Simulation summary

wurtzite GaN with Be on 4.17% of the cation sites and Ge on 4.17% of the cation sites, stress-free, one quasi-random Ga44Be2Ge2N48 cell, uniform polarization reversal through the layered hexagonal structure | DFT-PBEsol (remark: the same calculation in r2SCAN+rVV10 missed its lab check; real films switch at far lower fields) | intrinsic coercive field from the path's steepest slope (forward) 36.7 MV/cm | intrinsic coercive field from the path's steepest slope (backward) 36.7 MV/cm
hydroxylated α-Al₂O₃(0001), with 15.3 bridging OH per nm², reaction O-H* + As(NMe2)3 → O-As(NMe2)2* + HNMe2 (first ligand exchange), cell area 1.37 nm² | r²SCAN+rVV10 | highest occupied level of the slab (after the step, with any gaseous product gone, relative to vacuum) -5.01 eV | lowest unoccupied level of the slab (after the step, with any gaseous product gone, relative to vacuum) -0.60 eV | change in the cell's outward dipole (after the step, with any gaseous product gone, from the surface before the step) 0.16 e Å
amorphous In-Ga-O with In:Ga = 1:2, Ga atom (neighbours O at 1.77, 1.78 and 1.78 Å; nearest metal Ga at 2.88 Å; 2.45 Å from the defect) at an O vacancy (charge +2; the missing O was bonded to 3 Ga; nearest metals Ga at 2.1 Å, Ga at 2.4 Å, Ga at 2.5 Å, In at 3.2 Å and Ga at 3.3 Å) | LAK ΔSCF on r²SCAN geometries (remark: not checked against measurements; a learned potential made the glass; without the cell's charged background, about 0.2 eV higher per unit of positive charge) | core-level Ga 2p binding-energy shift (relative to its element's mean in the defect-free film) 0.96 eV
amorphous Ga-Zn oxide (Ga:Zn = 1:1), O atom (bonded to 2 Ga and 1 Zn; 3.24 Å from the defect) at interstitial H (charge -1; as a hydroxyl; nearest metals Zn at 2.2 Å, Zn at 2.5 Å, Ga at 2.7 Å, Ga at 2.8 Å and Ga at 3.0 Å) | DFT-r2SCAN (remark: such values missed their lab check; a learned potential made the glass; metals trap two of the electrons; the sign means little, as η is near 1) | quadrupole coupling C_Q of ¹⁷O 3.37 MHz | field-gradient asymmetry η 0.96
amorphous Ga-Zn-O with Ga:Zn = 1:2, O atom (bonded to 1 Ga and 3 Zn at 1.85 to 2.07 Å), defect-free quenched configuration #4 | DFT-r2SCAN (remark: such values missed their lab check; a learned potential made the glass) | quadrupole coupling C_Q of ¹⁷O 2.58 MHz | field-gradient asymmetry η 0.85
amorphous In-Zn-O with In:Zn = 5:1, In atom (bonded to 5 O; to 6 O without the defect; 3.55 Å from the defect) at an O vacancy (charge +2; the missing O was bonded to 3 In and 1 Zn; nearest metals In at 2.2 Å, In at 2.3 Å, Zn at 2.7 Å, In at 2.7 Å and In at 3.4 Å) | HSE06 on r²SCAN geometries (remark: such values missed their lab check, which had only other elements; a learned potential made the glass; the sign means little, as η is near 1) | quadrupole coupling C_Q of ¹¹⁵In -290 MHz
bare Al(111), ordered monolayer of the thiol C6H6S (R-SH → RS* + ½ H2, R = phenyl), 3.63 molecules per nm², 1 per cell | r²SCAN+rVV10 on rev-vdW-DF2 geometries (remark: this kind of calculation missed its lab check; such changes were mostly too negative; a thicker slab binds a little more weakly) | change in work function on coating -0.65 eV
adsorbate-free Mo(110), Co atom (bonded to 3 C and N, and to 3 Mo of the surface) of intact adsorbed Co(CO)3(NO), coverage = 0.89/nm2 | r²SCAN ΔSCF on r²SCAN+rVV10 geometries (remark: not checked against measurements; less sure for a transition metal in a compound) | core-level Co 2p3/2 binding-energy shift (relative to Co bonded to N and 3 C in gaseous Co(CO)3(NO), after adding the adsorbate-free surface's work function) -3.92 eV | initial-state part of the Co 2p3/2 shift (relative to Co bonded to N and 3 C in gaseous Co(CO)3(NO), after adding the adsorbate-free surface's work function) -0.95 eV | final-state (screening) part of the Co 2p3/2 shift (relative to Co bonded to N and 3 C in gaseous Co(CO)3(NO), after adding the adsorbate-free surface's work function) -2.97 eV
surface reaction RuOF₄(ads) + H(ads) → RuOF₃(ads) + HF(ads) on Ru(0001) bearing 11.8 preadsorbed H per nm², supercell area of 1.02 nm² | rev-vdW-DF2 (remark: the barrier may be too low, as DFT didn't follow the whole path; DFT didn't follow the whole path) | Ru-F distance in the transition state (breaking bond) 2.14 Å | F-H distance in the transition state (forming bond) 1.39 Å | magnitude of the transition state's imaginary frequency (rigid slab) 985 cm-1 | net Bader charge on the adsorbate in the transition state -1.42 e | zero-point correction to the forward barrier -0.11 eV
amorphous In-Ga oxide (In:Ga = 1:1), O atom (bonded to 2 In and 1 Ga; 3.18 Å from the defect) at an O vacancy holding two H (charge 0; as two H on metals; the missing O was bonded to 2 In and 1 Ga; nearest metals Ga at 1.7 Å, In at 2.2 Å, In at 2.2 Å, In at 3.6 Å and Ga at 3.7 Å) | DFT-r2SCAN (remark: not checked against measurements; a learned potential made the glass; with the core hole its sign may differ) | initial-state O 1s binding-energy shift (relative to its element's mean in the defect-free film) -0.42 eV | initial-state O 1s binding-energy shift (relative to the same atom without the defect) -0.14 eV
Si(110), with one H on each top Si atom, reaction Si-H* + Si2Cl6 → Si-Si(SiCl3)Cl2* + HCl (ligand exchange on a hydrogen-ended surface; SiCl3 = trichlorosilyl), 1.25 nm² cell | r²SCAN+rVV10 | change in the cell's outward dipole (at the transition state, from the surface before the step) -0.38 e Å | Hirshfeld charge of the reacting H atom (at the transition state) -0.01 e | Hirshfeld charge of the reacting Cl atom (at the transition state) -0.13 e | change in the cell's outward dipole (after the step, with any gaseous product gone, from the surface before the step) -0.33 e Å
Q³ α-cristobalite SiO₂(101) surface (4.9 SiOH nm⁻²), band of the symmetric Si-C stretch of CH3 bonded to Si (mixed with the symmetric Si-O stretch of O bonded to two Si; one mode per cell) at the reacting site before the step O-SiMe3* + SiH(NMe2)3 → O-SiH(NMe2)2* + SiMe3(NMe2) (earlier: SiMe3(NMe2) binds at O-H and loses NMe2 as HNMe2), 1.6 nm² surface cell | rev-vdW-DF2 (remark: such values missed their lab check in r2SCAN+rVV10; less sure, as it couples to atoms that were held) | harmonic wavenumber 579 cm-1
CH₃CC* on Al-terminated Ni₂Al₃(101̄1) | rev-vdW-DF2 | net Bader charge on the adsorbate -2.40 e | work function change on adsorption (one adsorbate per 1.21 nm²) -0.12 eV | highest harmonic wavenumber of the adsorbate 2985 cm-1
wurtzite gallium nitride, Zn incorporated on the Ga sublattice complexed with Mg incorporated on the Ga sublattice (Zn(Ga)–Mg(Ga)), charge 0, spin 1, about Cs symmetry, nucleus: Ga with 4 N at 1.91 to 1.96 Å, 3.88 Å from the atom with the most spin, mean of 2 alike | DD-PBE0 on HSE06 geometries (remark: probably depends on the cell's size; the isotropic part lacks core polarization) | isotropic ⁶⁹Ga hyperfine coupling a -19.7 MHz | axial ⁶⁹Ga hyperfine coupling b (A∥ = a + 2b) 1.09 MHz
a free-standing (110) film of 6 cation layers cut from tetragonal (P42/nmc) HfO2, indexed on a 3.6 × 3.6 × 5.2 Å cell, with 1 NH3 taken up on each face per 26 Å² cell | r²SCAN+rVV10 (remark: not checked against measurements; it may have no barrier to the lower form; only metastable) | change from the bulk in the spacing between cation layers 1 and 2 (counted from the surface, mean of both faces) 1.5 % | change from the bulk in the spacing between cation layers 2 and 3 (counted from the surface, mean of both faces) -0.6 % | change from the bulk in the spacing between cation layers 3 and 4 (counted from the surface, mean of both faces) 1.4 %
monoclinic BiSbTe₃ in P2/m, no. 10, interstitial Ar atom (Arᵢ), atomically ordered alloy | DFT-HSE06 | distance from the Ar atom to its nearest neighbour, Te (charge 0) 3.18 Å
SiH₂Cl₂ on the (0001) face of β-Si₃N₄ carrying 6.0 Si–H and 6.0 NH per square nanometre, non-dissociative adsorption, θ = 0.67 nm⁻² | HSE06-D3//r²SCAN+rVV10 (remark: not checked against measurements) | adsorption energy (negative if bound) -0.54 eV
amorphous In-Zn-O with In:Zn = 2:1, O atom (neighbours Zn at 2.10 Å (which has 4 O), In at 2.11 Å (4 O), In at 2.11 Å (6 O), In at 2.32 Å (6 O); 2.59 Å from the defect) at interstitial H (charge -1; as H on metal; nearest metals Zn at 1.9 Å, In at 2.0 Å, Zn at 2.1 Å, Zn at 2.8 Å and In at 3.3 Å) | DFT-r2SCAN (remark: not checked against measurements; a learned potential made the glass; usually not the lowest form at this charge; without the cell's charged background, about 0.2 eV higher per unit of positive charge; with the core hole its sign may differ) | initial-state O 1s binding-energy shift (relative to its element's mean in the defect-free film) -0.28 eV | initial-state O 1s binding-energy shift (relative to the same atom without the defect) -0.43 eV
amorphous Ga2O3, O atom (bonded to 3 Ga; 1.64 Å from the defect) at an O vacancy (charge +2; the missing O was bonded to 3 Ga; nearest metals Ga at 1.6 Å, Ga at 2.1 Å, Ga at 2.2 Å, Ga at 3.1 Å and Ga at 3.3 Å) | HSE06 on r²SCAN geometries (remark: such values missed their lab check; a learned potential made the glass; includes a lasting rearrangement of the glass) | quadrupole coupling C_Q of ¹⁷O 4.38 MHz
shorted metal-ferroelectric-metal structure of Pca2_1 Hf₀.₅Zr₀.₅O₂(001) with C-terminated TaC(111) as top and bottom electrodes, 8 cation planes thick, ordered alloy, rock-salt TaC strained to fit the film, single domain, polarization counted from cubic fluorite | TASK on r²SCAN+rVV10 geometries (remark: the same calculation in r2SCAN+rVV10 missed its lab check; an electrode reconstructed; an interface reacted; includes any change in the interface's bonding) | change in the electron barrier on polarization switching (pointing away from the electrode minus toward it) -0.57 eV
gaseous Re(C10H8N)(CO)3 (C10H8N has SMILES C1=C[N-]C(=C2C=CC=C2)C=C1), from the crystal, s.g. P21/c, 4 f.u./primitive cell | rev-vdW-DF2 | dipole moment 5.28 D | lowest harmonic wavenumber 11 cm-1 | mean Re-C bond length 2.171 Å
monoclinic zirconia in P2₁/c, no. 14, interstitial O complexed with Ta incorporated on the Zr sublattice (Oᵢ–Ta(Zr)), lowest formation energy configuration for each q | DFT-r2SCAN (remark: not checked against measurements) | lowest principal value of the elastic dipole (positive if it expands the crystal) (charge -1, Fermi level at the valence band top) -7.2 eV | middle principal value of the elastic dipole (positive if it expands the crystal) (charge -1, Fermi level at the valence band top) -5.1 eV | highest principal value of the elastic dipole (positive if it expands the crystal) (charge -1, Fermi level at the valence band top) 3.7 eV
cubic Cu (copper) in Fm3̄m, no. 225, foreign Bi atom on the (111) crystal face, substitutional Bi on a first-layer Cu site at the terrace center, unreconstructed (557) with {100}-microfaceted (A) steps, terrace width 12.4 Å, Bi spacing 7.6 Å parallel to the step | DFT-PBEsol | height above the unrelaxed terrace 0.90 Å | shortest Bi-Cu distance 2.72 Å
amorphous 2:1:2 indium-gallium-zinc oxide, Ga atom (bonded to 5 O; 3.65 Å from the defect) at an O vacancy holding two H (charge 0; as two H on metals; the missing O was bonded to 2 In and 1 Zn; nearest metals Zn at 2.0 Å, In at 2.1 Å, Zn at 2.9 Å, In at 3.1 Å and Zn at 3.4 Å) | DFT-r2SCAN (remark: such values missed their lab check; a learned potential made the glass; includes a lasting rearrangement of the glass) | quadrupole coupling C_Q of ⁷¹Ga -13.9 MHz | field-gradient asymmetry η 0.30